DFT results

Q: What does rev-vdW-DF2 give for Al in place of one Ni atom 3.3 Å below the Ni/Si-terminated NiSi(010) surface (axes b < a < c) (remark: this method missed its lab check on pure metals)?
A: The substitution energy ΔE<sub>sub</sub> (Al source: solid Al, Ni sink: bulk ferromagnetic Ni) is 1.91 eV and the energy of segregation from the corresponding site 5.0 Å deep to this site (negative if favorable) is -0.07 eV.

Task: estimate the DFT (LDA) result for magnesium- and molybdenum-codoped wurtzite AlN, with 12.5% and 4.17% of cation sites occupied, respectively (stress-free, one quasi-random Al40Mg6Mo2N48 cell, single domain) (remark: the same calculation in r2SCAN+rVV10 missed its lab check).
Answer: d<sub>33</sub> 10.8 pm/V, d<sub>31</sub> -4.0 pm/V, d<sub>15</sub> -3.1 pm/V and clamped-film piezoelectric coefficient d33,f along c 7.51 pm/V

Task: estimate the r²SCAN+rVV10 result for polar o-ZrO<sub>2</sub> with 3.12% of the cations replaced by Ba and 1.56% of the O sites left vacant as compensation (stress-free, one quasi-random Zr31BaO63 cell, uniform polarization reversal with oxygen crossing the cation planes, through Pbcm).
Answer: mean anion displacement between the two polarization states, relative to the cations 0.678 angstrom and effective anion charge averaged over the switching path -2.03 e

Q: What does RPBE-D3//r²SCAN+rVV10 give for BMe3 adsorbed on β-Si3N4(0001) with 6.0 NH2 and 6.0 NH per nm² (coverage 0.67 per nm², intact) (remark: not checked against measurements)?
A: The E<sub>ads</sub> (negative for stable adsorption) is -0.87 eV.

Q: What does DFT-HSE06 give for In-site Ti with added H close to the a-HfO<sub>2</sub>/a-In<sub>3</sub>GaZn<sub>2</sub>O<sub>8</sub> interface (3.1 Å into the amorphous In3GaZn2O8 from interface 1) (remark: one site in one model; not checked against measurements)?
A: The reaction energy of passivation with H<sub>2</sub> as the atomic reservoir, E<sub>F</sub> at midgap of amorphous In<sub>3</sub>GaZn<sub>2</sub>O<sub>8</sub> (negative if exothermic) is -1.45 eV.

Q: What does DFT-r2SCAN give for cubic C in Fd-3m, cubic (in biaxial tension in (100), equal strains in the plane, free along its normal)?
A: The average in-plane true stress at 12% biaxial strain is 91.8 GPa, the average in-plane true stress at 14% biaxial strain is 99.2 GPa, the average in-plane true stress at 16% biaxial strain is 105.0 GPa, the average in-plane true stress at 18% biaxial strain is 109.3 GPa, the average in-plane true stress at 20% biaxial strain is 112.3 GPa and the average in-plane true stress at 22% biaxial strain is 114.2 GPa.

Task: estimate the LAK on r²SCAN geometries result for an O atom (bonded to 3 In and 1 Zn; 3.27 Å from the defect) at an O vacancy holding two H (charge +2; as one H on metal and a hydroxyl; the missing O was bonded to 2 In, 1 Ga and 1 Zn; nearest metals In at 2.1 Å, Zn at 2.2 Å, In at 2.2 Å, Ga at 2.4 Å and Ga at 3.7 Å) in amorphous In-Ga-Zn oxide (In:Ga:Zn = 10:1:1) (remark: such values missed their lab check; a learned potential made the glass).
Answer: ¹⁷O quadrupole coupling constant (C_Q) -1.72 MHz

Q: What does DD-PBE0 give for the Cl dopant at the O site of amorphous In-Ga-O with cation ratio In:Ga = 3:1 (at an O site originally bonded to Ga at 1.84 Å, Ga at 1.98 Å, In at 2.24 Å, In at 2.43 Å) (remark: a learned potential made the glass; not checked against measurements; one site in one model; includes a lasting rearrangement of the glass)?
A: The (+/-) level's depth below the conduction band minimum is -0.18 eV.

Task: estimate the transition-state theory with Eckart tunneling on ωB97M-V//ωB97X-D3(BJ) result for the gas-phase reaction Ru(C2H5)Cp(CO)2 + B(OH)(OSiH3)2 → Ru(OB(OSiH3)2)Cp(CO)2 + C2H6 (second reactant: a molecular model of boron's hydroxyl; surface modeled: silica) (remark: not checked against measurements).
Answer: log10 k<sub>HPL</sub> at 100 °C (k in cm³/molecule/s) -35.3, log10 k<sub>HPL</sub> at 200 °C (k in cm³/molecule/s) -31.3, log10 k<sub>HPL</sub> at 300 °C (k in cm³/molecule/s) -28.6 and log10 k<sub>HPL</sub> at 400 °C (k in cm³/molecule/s) -26.8

Q: What does PBE0-D3(BJ) give for the gas-phase reaction Ti(NMe2)3(OiPr) → Ti(NMe2)3 + OiPr?
A: The d(Ti-O) to the leaving ligand in the reactant is 1.805 angstrom, the overall Wiberg-Mayer bond order between the leaving ligand and the rest of the complex is 0.92, the relaxed stretching force constant of the bond being broken is 329 N/m, the net Bader charge on the leaving group in the reactant is -0.62 e and the electronic bond dissociation energy without fragment relaxation is 478 kJ/mol.

Task: estimate the CCSD(T)//ωB97X-D3(BJ) result for the reaction CHBr(g) + e⁻ → CBr⁺(g) + H(g) + 2e⁻ (remark: a ground state's spin is unsure; spin-contaminated).
Answer: 0 K thermochemical threshold energy 12.00 eV

Task: estimate the DD-r²SCAN result for Ge-site Co in rutile GeO<sub>2</sub> (in its lowest form at each charge) (remark: not checked against measurements).
Answer: relaxation volume in charge state 0 -1.9 Å³

Task: estimate the RPBE//rev-vdW-DF2 result for the reaction Ru(chd)(CO)3* → Ru(CO)3* + chd* on Ru(0001) precovered with 10.1 H per nm² (1.59 nm² cell, chd: 1,3-cyclohexadiene) (remark: the barrier may be too high, as the path starts above the reactants' lowest state; the search may have missed a lower arrangement of the layer; only an estimate, as no saddle converged).
Answer: activation energy from the adsorbed reactant 1.82 eV and transition-state energy referenced to the vapour-phase reactant 1.34 eV

Task: estimate the DFT-HSE06 result for an O vacancy near the interface of Al2O3 on Al0.25Ga0.75N(0001) (1.1 Å into the amorphous Al2O3 from interface 2, the N face, (000-1), of Al0.25Ga0.75N against Al2O3, at a site bonded to 3 Al) (remark: one site in one model; the defect moves or rebonds away from this site).
Answer: total spin magnetic moment (q = -2) 0.00 μ_B and d(Al–Al), shortest across the vacancy in the -2 charge state 3.00 angstrom

Q: What does CCSD(T)//ωB97X-D3(BJ) give for the gas-phase reaction SiCl3(CH2CH2CH3) + Si(CH3)(OSiH3)3 → SiCl2(CH3)(CH2CH2CH3) + SiCl(OSiH3)3 (second reactant: a molecular model of a methyl; surface modeled: a low-k organosilicate) (remark: not checked against measurements)?
A: The enthalpy change of the reaction at 298 K is -8.2 kJ/mol.

Q: What does HSE06 on r²SCAN geometries give for an In atom (with a share of the trapped electrons; neighbours O at 2.11, 2.15, 2.16, 2.28 and 2.41 Å; nearest metal In at 2.98 Å; 2.26 Å from the defect) at an O vacancy holding one H (charge -1; as H on metal; the missing O was bonded to 4 In; nearest metals In at 1.9 Å, In at 2.0 Å, In at 2.3 Å, In at 2.3 Å and Ga at 3.5 Å) in amorphous In-Ga-Zn oxide (In:Ga:Zn = 3:1:2) (remark: such values missed their lab check, which had only other elements; a learned potential made the glass; metals trap two of the electrons, and in HSE06 such forms are almost never as stable as charge +1)?
A: The quadrupole coupling constant C_Q of ¹¹⁵In is 275 MHz and the quadrupolar asymmetry parameter η<sub>Q</sub> is 0.28.

Task: estimate the ωB97X-D3(BJ) result for gaseous Fe(C4H6)⁺ (quartet, cation of: (butadiene)iron).
Answer: q<sub>Hirshfeld</sub>(Fe) 0.60 e, Hirshfeld charge on the butadiene ligand 0.40 e, Hirshfeld spin population on the Fe atom 3.01 and Hirshfeld spin population on the butadiene ligand -0.01

Task: estimate the HISS result for a substitutional Rh impurity in c-Si (net spin 1 μB at charge 0 and 0 μB at charge -1) (remark: such values missed their lab check).
Answer: vertical emission energy for recombination of a conduction band electron with the defect in charge state 0 0.15 eV, optical ionization energy (vertical) for electron detrapping from charge -1 0.55 eV, vertical photoluminescence energy for hole capture at charge -1 0.87 eV and vertical photoionization energy for hole emission from charge state 0 1.28 eV

Q: What does DFT-r2SCAN give for Ta in Im-3m (in hydrostatic tension) (remark: past the first instability in r2SCAN)?
A: The change in volume at 20% average linear strain is 72.8 % and the change in volume at 22% average linear strain is 81.6 %.

Q: What does ωB97M-V//r²SCAN+rVV10 give for an inhibitor layer of acetylacetone (enol) (bound by Hacac → C5H7O2* + H*, opening a bond of the surface) on non-crystalline SiO<sub>2</sub> with 4.1 surface OH groups per square nanometer (1.45 nm² cell) (remark: r2SCAN+rVV10 missed its lab check on layers' densities and losses; one more molecule would fit; one patch of a glass that a learned potential made; the slab has a lower form; this layer may not form)?
A: The differential reaction energy per molecule between coverages of 0 and 0.7 nm⁻² is -1.25 eV and the differential reaction energy per molecule between coverages of 0.7 and 1.4 nm⁻² is -0.49 eV.

Q: What does DFT (LDA) give for wurtzite Al<sub>0.75</sub>Sc<sub>0.25</sub>N doped with Zr (6.25% of cation sites), charge-compensated by cation vacancies (2.08% of cation sites) ((0001) film at -2% biaxial strain, one quasi-random Al32Sc12Zr3N48 cell) (remark: not checked against measurements)?
A: The static dielectric constant perpendicular to c at fixed strain is 9.88 and the ε<sub>∥</sub>(0) for E ∥ c at fixed strain is 14.58.

Q: What does DFT (LDA) give for zinc- and hafnium-codoped wurtzite GaN, with 16.7% and 16.7% of cation sites occupied, respectively ((0001) film at -2% biaxial strain, one quasi-random Ga32Zn8Hf8N48 cell, single domain) (remark: the same calculation in r2SCAN+rVV10 missed its lab check)?
A: The d33,f (clamped film, out-of-plane) is 3.09 pm/V.

Task: estimate the DFT-HSE06 result for Hf-site Cr in m-HfO<sub>2</sub> (charge 0, spin 1, about C1 symmetry, nucleus: Hf with 7 O at 2.03 to 2.24 Å, 3.09 Å from the atom with the most spin) (remark: hardly checked against measurements for such a metal; the isotropic part lacks core polarization).
Answer: principal component of A(¹⁷⁷Hf) with the smallest absolute value 13.3 MHz, intermediate-magnitude principal value of the ¹⁷⁷Hf hyperfine tensor 13.9 MHz and largest-magnitude principal value of the ¹⁷⁷Hf hyperfine tensor 15.7 MHz

Q: What does LAK on r²SCAN geometries give for an In atom (bonded to 5 O; 3.06 Å from the defect) at an O vacancy (charge 0; the missing O was bonded to 3 In and 1 Zn; nearest metals In at 1.8 Å, Zn at 1.8 Å, In at 2.5 Å, In at 3.1 Å and Zn at 3.6 Å) in amorphous In-Ga-Zn oxide (In:Ga:Zn = 4:2:3) (remark: such values missed their lab check, which had only other elements; a learned potential made the glass; the sign means little, as η is near 1)?
A: The quadrupole coupling constant C_Q of ¹¹⁵In is 236 MHz.